HgSn₂Bi₂ (C2/m, monoclinic) was studied in r²SCAN+rVV10, where its width of the hyperbolic region equals 0.00 eV and its average interband dielectric loss factor ε″ over the 800–2500 nm band equals 63. Within r²SCAN, SrLaIr₂Ga₂ (P3̄m1, trigonal) is found to have a width of the hyperbolic region of 0.00 eV and an average interband dielectric loss factor ε″ over the 800–2500 nm band of 29. BaCaPd₂ (R3̄m, rhombohedral) was studied in r²SCAN, where its width of the hyperbolic region equals 0.00 eV and its average interband dielectric loss factor ε″ over the 800–2500 nm band equals 30. Within r²SCAN, Mg₈PdAu₂ (C2/m, monoclinic) is found to have a width of the hyperbolic region of 0.00 eV and an average interband dielectric loss factor ε″ over the 800–2500 nm band of 39. Within r²SCAN, Zr₂Ni₉Ge (P4/mmm, tetragonal) is found to have a width of the hyperbolic region of 0.00 eV and an average interband dielectric loss factor ε″ over the 800–2500 nm band of 42. Au2AlBi (R-3m) was studied in r²SCAN, where its width of the hyperbolic region equals 0.00 eV and its average interband dielectric loss factor ε″ over the 800–2500 nm band equals 41. Within r²SCAN, BaNiRhP₂ (I4̄m2, tetragonal) is found to have a width of the hyperbolic region of 0.00 eV and an average interband dielectric loss factor ε″ over the 800–2500 nm band of 19. Within r²SCAN, Nb₁₀Ge₆B (P3̄1m, trigonal) is found to have a width of the hyperbolic region of 0.00 eV and an average interband dielectric loss factor ε″ over the 800–2500 nm band of 43. IrCu₅Al₆ (Immm, orthorhombic) was studied in r²SCAN, where its width of the hyperbolic region equals 0.00 eV and its average interband dielectric loss factor ε″ over the 800–2500 nm band equals 36. La₂MgHf (P4/mmm, tetragonal) was studied in r²SCAN, where its width of the hyperbolic region equals 0.00 eV and its average interband dielectric loss factor ε″ over the 800–2500 nm band equals 48. Within r²SCAN, SrCa3Ag4 (P4/mmm) is found to have a width of the hyperbolic region of 0.00 eV and an average interband dielectric loss factor ε″ over the 800–2500 nm band of 4.8. Within r²SCAN, HfTi₂NiCu₂Al₃ (Amm2, orthorhombic) is found to have a width of the hyperbolic region of 0.00 eV and an average interband dielectric loss factor ε″ over the 800–2500 nm band of 43. Within r²SCAN, MgPd₈Cu₂ (C2/m, monoclinic) is found to have a width of the hyperbolic region of 0.00 eV and an average interband dielectric loss factor ε″ over the 800–2500 nm band of 51. Within r²SCAN, Sc₂Mg₃Ga₃ (Pm, monoclinic) is found to have a width of the hyperbolic region of 0.00 eV and an average interband dielectric loss factor ε″ over the 800–2500 nm band of 37. Ca₂Au₂Al (C2/m, monoclinic) was studied in r²SCAN, where its width of the hyperbolic region equals 0.00 eV and its average interband dielectric loss factor ε″ over the 800–2500 nm band equals 39. Nb₅Mo₃ (P4/mmm, tetragonal) was studied in r²SCAN, where its width of the hyperbolic region equals 0.00 eV and its average interband dielectric loss factor ε″ over the 800–2500 nm band equals 38. Within r²SCAN, La₂Pt₃GaAl₄ (P4̄m2, tetragonal) is found to have a width of the hyperbolic region of 0.00 eV and an average interband dielectric loss factor ε″ over the 800–2500 nm band of 36. Within r²SCAN, Mg₄PdAl (I422, tetragonal) is found to have a width of the hyperbolic region of 0.00 eV and an average interband dielectric loss factor ε″ over the 800–2500 nm band of 58. Within r²SCAN+rVV10, BiRhS₂ (P3m1, trigonal) is found to have a width of the hyperbolic region of 0.48 eV and an average interband dielectric loss factor ε″ over the 800–2500 nm band of 17. Within r²SCAN, La₂Cu₃AuGa₄ (P4̄m2, tetragonal) is found to have a width of the hyperbolic region of 0.00 eV and an average interband dielectric loss factor ε″ over the 800–2500 nm band of 32. Within r²SCAN, YRhAl₄ (Cmcm, orthorhombic) is found to have a width of the hyperbolic region of 0.00 eV and an average interband dielectric loss factor ε″ over the 800–2500 nm band of 37. Within r²SCAN, SmPtSn (Pnma, orthorhombic) is found to have a width of the hyperbolic region of 0.00 eV and an average interband dielectric loss factor ε″ over the 800–2500 nm band of 24. CeZnGeO (P4/nmm, tetragonal) was studied in r²SCAN, where its width of the hyperbolic region equals 0.00 eV and its average interband dielectric loss factor ε″ over the 800–2500 nm band equals 36. Ta4Nb5In (P4/mmm) was studied in r²SCAN, where its width of the hyperbolic region equals 0.00 eV and its average interband dielectric loss factor ε″ over the 800–2500 nm band equals 53.